DFT results

Calculations on a Ga atom (bonded to 4 O at 1.80 to 1.93 Å) in amorphous InGaZnO4 with a low mass density of 5.53 g cm⁻³ (quenched structure 6, no defects) with LAK on r²SCAN geometries (remark: such values missed their lab check; a learned potential made the glass) yield a quadrupole coupling C_Q of ⁷¹Ga of 23.3 MHz.